First-principles data

HSE06 predicts that N 1s in BGa₇N₈ in Cm, monoclinic has a binding energy from the valence band top of 394.79 eV.
r²SCAN gives ordered Ba₀.₅Ca₀.₅MgGe in P-3m1, trigonal a mean phonon frequency (Ba) of 74 cm-1, a mean phonon frequency (Ca) of 162 cm-1, a mean phonon frequency (Mg) of 212 cm-1 and a mean phonon frequency (Ge) of 121 cm-1.
r2SCAN + SOC predicts that electrons in BaMgO2 in P4/nmm has a Seebeck coefficient at 300 K (doping 1e+18 per cm³) of -420 μV/K, a Seebeck coefficient at 300 K (doping 1e+19 per cm³) of -228 μV/K and a Seebeck coefficient at 300 K (doping 1e+20 per cm³) of -77 μV/K.
r2SCAN+rVV10 gives AgGaMg₂Se₄ in I-42m, tetragonal a highest phonon frequency of 324 cm-1, a highest longitudinal phonon frequency at gamma of 324 cm-1, a mean phonon frequency of 167 cm-1, a Debye temperature of the mean phonon frequency of 321 K, a widest phonon gap of 43 cm-1 and a zero point energy of 31.1 meV/atom.